Computed values

formula  space group  case  theory  result
Ta3S (tantalum sulfide)  Pm-3n  -  hybrid DFT (HSE06)  computed band gap 0.00 eV
bismuth oxysulphide (Bi2O2S)  P-3m1  +1% biaxial strain in the (0001) plane  hybrid DFT (HSE06)  computed smallest direct gap 2.794 eV; energy relative to the unstrained cell 1.805 meV/atom; mean in-plane stress, positive in tension 1.469 GPa